Formula; Space group; Functional; ΔEf [eV per atom]
trigonal Cs3Bi2I6Cl3; P-3m1; MS2; -1.19